Within r2SCAN+rVV10, 2H-copper indium oxide (-3.6% biaxial strain in (0001), no Poisson relaxation) is found to have an energy relative to the unstrained structure of 32.92 meV atom⁻¹ and a direction-averaged in-plane stress σip (positive for tension) of -11.67 GPa.
Within PBE+D3(BJ), ordered GaTe0.5Se0.5 (P-6m2) (-2% [1-100] uniaxial strain) is found to have a mean atomic volume of 26.9 A^3/atom.
Within DFT (PBE), Ti2ZrHfBa4O12 (I4/mmm) is found to have a calculated electronic band gap of 2.34 eV.
Within DFT (PBEsol), SnCoLa2O6 (P4/mmm) (at a pressure of 9 GPa) is found to have a volumetric change of -4.468 %.